DFT results

w-AlN with 4.17% of the anion sites occupied by C and 4.17% by O, no applied stress or strain, modeled with an Al₄₈C₂N₄₄O₂ cell / r²SCAN+rVV10 / Bader charge of Al (average) 2.50 e / Bader charge of N (average) -2.50 e / Bader charge of O (average) -1.80 e / Bader charge of C (average) -3.09 e
(0001)/(111)-oriented Ru(hcp)/Al(fcc) interface, lowest layer listed first, strain within 2.2%, close-packed rows parallel / LAK + Landauer transport (remark: the same calculation in r2SCAN missed its lab check; an idealized interface) / areal resistance 1.19 fΩ m² / mean electron reflection probability for incidence from the lower Ru 67.5 % / ⟨R⟩ for electrons impinging from the top Al lead 61.9 % / Landauer conductance per unit cross-sectional area 0.5440 ×10¹⁵ S/m²